Calculated properties

According to rev-vdW-DF2, CO₂(ads) on TaSi₂(101̄2) with Si termination (remark: this method missed its lab check; the surface itself rearranges; some starts fell apart, so it may be short-lived) has an E_ads (negative if bound) of -0.66 eV and a ΔEf (vs. H₂O(g), CH₄(g), H₂(g)) of 1.33 eV. According to GGA-PBEsol, Re at the coincidence interface of Cu(111) with β-Si3N4(0001) (one solute atom per 0.50 nm², matched at 9:1 surface cells, rotated by 0°, Si3N4 strained by -0.3% and -0.3%) (remark: not checked against measurements; an idealized interface, with no sites tried inside the Si3N4) has an E_seg,min (from a bulk Cu substitutional site, negative if bound) of -0.41 eV. At the transition-state theory on r²SCAN+rVV10 level, the etch step CHF3(g) → CF2 (near the surface, with no covalent bond to it) + F (on 1 Hf) + H (on 1 O) (CHF3 breaking its C-F bond) on clean monoclinic HfO₂(1̄11) surface (1.31 nm² supercell) (remark: not checked against measurements; a lower path may exist) shows a log10 of the rate of passing over the activation barrier in s⁻¹ per available site, gas reactant at 1 Torr, 250 °C of -0.7, a log10 of the rate of passing over the activation barrier in s⁻¹ per available site, gas reactant at 1 Torr, 600 °C of 0.6, a log10(k/s⁻¹) from the adsorbed state at 25 °C of -3.3, a log10(k/s⁻¹) from the adsorbed state at 250 °C of 3.8 and a log10(k/s⁻¹) from the adsorbed state at 600 °C of 7.6. According to PBEsol ΔSCF on r²SCAN+rVV10 geometries, a surface Ti atom (bonded to 5 O, and to Cl of the adsorbate; 0.4 Å below the adsorbate-free surface's top heavy atom) beside reacted SiMe3Cl (split into C3H9Si (on O) and Cl (on Ti)) on pristine anatase TiO₂(101) (surface coverage 0.86 nm⁻²) (remark: its lab check passed, but had no case like this; other products may be lower; less sure for a transition metal in a compound) has a ΔBE(Ti 2p3/2) vs. the substrate peak of -0.06 eV. At the RPBE on rev-vdW-DF2 geometries level, single Bi atom on freestanding 1H-TaS₂ monolayer with an S divacancy formed by removing the top and bottom S atoms of one column (remark: the same calculation in r2SCAN+rVV10 missed its lab check) shows an E_sheet + E_free atom − E_sheet+atom at the most stable site of 2.32 eV, an ETS − E_free atom for penetration through the sheet of 0.13 eV, an energy of the lowest-energy site referenced to the adatom on the pristine sheet of -0.88 eV and an energy at the top of the pass-through path measured from the adatom state on the pristine monolayer of 1.57 eV. According to r²SCAN+rVV10, the reaction N-H* + HfI4 → N-HfI3* + HI on a-Si₃N₄ surface bearing 4.3 NH₂ groups and 4.3 NH groups per nm² (surface cell area 1.16 nm²) (remark: not checked against measurements; its edge-sharing tetrahedra may be unusually reactive; one patch of a glass that a learned potential made; other bonds change too; the adsorbed by-product has given its proton to another atom; the slab has a lower form) has an energy change of reaction from isolated reactants to adsorbed products of -2.05 eV and an energy cost of desorbing the volatile by-product of 1.01 eV. At the HSE06 + transition-state theory with a kT/h prefactor level, Si dangling bond back-bonded to two Si and one O near the interface of the HfO₂/SiO₂/Si(001) stack (0.6 Å into the Si from interface 1, the upper (001) face of Si against SiO2, total charge 0, reaction: Si-H + H′2 → Si-H′ + HH′) (remark: one path at one site in one model; more than one step, with one saddle converged; this method missed its lab check) shows a log10 of the ZPE-corrected forward rate constant in s⁻¹ at 125 °C of -9.4, a log10 of the ZPE-corrected forward rate constant in s⁻¹ at 400 °C of -0.1, a log10(k_rev/s⁻¹) with zero-point energy correction at 125 °C of -15.5 and a log10(k_rev/s⁻¹) with zero-point energy correction at 400 °C of -3.6. At the r²SCAN + Landauer transport level, B (interstitial) at the C54-TiSi₂ (113) twin GB (solute loading 2.79 atoms nm⁻², a the shortest axis, c the longest) (remark: this method missed its lab check on pure metals' clean boundaries; may not be converged) shows an increase in resistance-area product over the clean boundary of 0.010 fΩ m², an areal resistance of 1.68 fΩ m², an electron reflection coefficient R (mean) of 50.2 % and a Landauer–Büttiker conductance per unit area of 0.2987 ×10¹⁵ S/m².